DFT (r2SCAN) predicts that the H–C complex (H_i–C_O) in ordered Hf0.5Zr0.5O2 (Pc, No. 7) (polar orthorhombic polymorph, (001) planes occupied alternately by hafnium and zirconium, defect of net charge -1 at the oxygen position 2.12 to 2.24 Å from 2 Hf and 2.15 to 2.26 Å from 2 Zr) (remark: such values missed their lab check, which had only other elements) has a Zr 3d core-electron binding energy shift ΔCEBE referenced to defect-free bulk (initial-state model, mean of 2 atoms at a distance of 2.2 Å from the defect centre) of -0.66 eV and an initial-state Zr 3d core-level shift ΔE_B with respect to the perfect crystal for the atom at 3.5 Å from the defect centre of -0.22 eV.

DFT (r2SCAN) predicts that the H–F complex (H_i–F_i) in monoclinic O2Zr (charge state 0) (remark: such values missed their lab check, which had only other elements) has an initial-state Zr 3d core-level shift ΔE_B with respect to the perfect crystal for the atom at 1.9 Å from the defect centre of 0.20 eV, an initial-state Zr 3d core-level shift ΔE_B with respect to the perfect crystal for the atom at 2.1 Å from the defect centre of 0.33 eV, an initial-state Zr 3d core-level shift ΔE_B with respect to the perfect crystal for the atom at 2.5 Å from the defect centre of 0.20 eV, an initial-state Zr 3d core-level shift ΔE_B with respect to the perfect crystal for the atom at 3.7 Å from the defect centre of 0.29 eV and an initial-state Zr 3d core-level shift ΔE_B with respect to the perfect crystal for the atom at 4.0 Å from the defect centre of -0.01 eV.